Q: What does r2SCAN give for Mn2Cr13S20 (space group P-1)?
A: The Mn 3d PDOS at E_F (states/eV/Mn atom) is 0.034, the Cr 3d PDOS at E_F (states/eV/Cr atom) is 0.22 and the S 3p PDOS at E_F (states/eV/S atom) is 0.045.